Crystal & System & Theory & Remark & Reaction energy of the ligand uptake step [eV] \\
\hline
SnF4(001) & reaction Sn* + F* + Zn(C2H5)2(g) → Sn(C2H5)* + ZnF(C2H5)(g) at a top Sn atom (originally bonded to 6 F), 1.65 nm² cell & HSE06-D3(BJ)//r2SCAN+rVV10 & not checked against measurements & -1.39 \\
β-PbF$_{2}$(111) surface & reaction PbCl* + F* + SiCl4(g) → PbCl2* + SiFCl3(g) at a top Pb atom (originally bonded to 7 F), 1.35 nm² surface cell & rev-vdW-DF2//r2SCAN+rVV10 & not checked against measurements; may include a rearrangement of the surface & -0.78 \\
amorphous GaF$_{3}$ (a-GaF$_{3}$) & reaction Ga(NH3)* + NH3(g) → Ga(NH3)2* at a top Ga atom (originally bonded to 5 F), 1.39 nm² surface cell & ωB97M-V//r2SCAN+rVV10 & not checked against measurements; one site of one small amorphous model & -1.82 \\
($\bar{1}$11) surface of HfF$_{4}$ & reaction Hf(CH3)* + F* + CH4(g) → Hf(CH3)2* + HF(g) at a top Hf atom (originally bonded to 6 F), 1.78 nm² surface cell & rev-vdW-DF2//r2SCAN+rVV10 & not checked against measurements & 2.43 \\